Simulation summary

According to r²SCAN, cubic Ca-La-Au compound Ca3LaAu4 in Im-3m has a bulk modulus of 62 GPa. According to r²SCAN, τ-boride Co20Al3B6 has a bulk modulus of 223 GPa.